According to r2SCAN+rVV10, an F atom (in F5Mo; bonded to Mo, and to Al of the surface; F-Mo 2.06 Å, F-surface Al 1.84 Å) of reacted MoF6 (split into F5Mo (on Al and Ru) and F (on Al and Ru)) on clean RuAl(110) (surface coverage 1.00 nm⁻²) (remark: other products may be lower) has a height z (z = 0 at the top heavy atom of the adsorbate-free surface) of 1.9 Å.
At the PBE0-D3(BJ) level, the gas-phase reaction Al(iPr-amd)(CH3)2 → Al(CH3CH(CH2)NC(CH3)NCH(CH3)CH3)(CH3) + CH4 (iPr-amd: N,N'-diisopropylacetamidinate) (remark: not checked against measurements) shows a Δ_rH(298 K) of 135.7 kJ mol⁻¹ and a ΔS at 298 K and 1 bar of 121 J/(mol K).
According to ωB97M-V//r2SCAN+rVV10, the reaction HfH* + 3 F* → Hf vacancy + HfHF3(g) at a top Hf atom (originally bonded to 6 F) on amorphous HfF4 model (lateral cell area of 1.39 nm²) (remark: not checked against measurements; one site of one small amorphous model) has a desorption energy (E_des) of the etch product of 2.87 eV.
According to rev-vdW-DF2//r2SCAN+rVV10, the etch step (*NH)(*O)SiF2 + HF(g) → (*O)SiF3···*NH2 (HF adding across the Si-N back bond; once the site has reacted with 1 HF) on amorphous Si2N2O surface with 1.7 NH2/nm², 3.4 OH/nm² and 3.4 NH/nm² (Si center with initial d(Si–F) = 1.58, 1.60 Å, d(Si–O) = 1.62 Å and d(Si–N) = 1.68 Å, cell area 1.18 nm²) (remark: not checked against measurements; its edge-sharing tetrahedra may be unusually reactive; one patch of a glass that a learned potential made; one site of one small amorphous model; the surface is metastable, as it has a lower form) has a product energy relative to the separated reactants of -0.46 eV.
According to PBE0-D3(BJ)//ωB97X-D3(BJ), the vapor-phase ligand metathesis of HfF4 with TiCl4 giving HfClF3 and TiCl3F (remark: not checked against measurements) has a Δ_rH(298 K) of -2.1 kJ mol⁻¹.
According to PBEsol (partly with r2SCAN force constants) + T-matrix and Boltzmann transport, Si on Zn's site in wurtzite ZnO (space group P63mc) (charge +2, no free-carrier scattering, averaged over directions) (remark: the same calculation in r2SCAN missed its lab check on dopants that give free carriers; the defect's scattering is probably a little low) has a defect concentration giving Δκ_L/κ_L,0 = −10% at 300 K of 2.4e+19 per cm³ and a defect concentration giving Δκ_L/κ_L,0 = −50% at 300 K of 3.5e+20 per cm³.
At the HSE06 level, an added N atom (bonded to 2 Ga at 1.86 to 1.88 Å, 1 Zn at 2.09 Å and 1 In at 2.16 Å; 6.2 Å into the amorphous InGa3Zn2O8 from the interface) at an O vacancy with added N (charge -1; 6.2 Å into the amorphous InGa3Zn2O8 from the interface) in a stack of amorphous HfO2 on an amorphous InGa3Zn2O8 substrate (remark: one small model of the interface; includes a wider rearrangement of the stack) shows a ground-state intrinsic atomic orbital (IAO) charge on the nitrogen atom of -1.05 e.
At the PBEsol level, Ca2ZrO4 (space group Pbca, #61) (remark: this method missed its lab check) shows a theoretical band gap of 3.93 eV.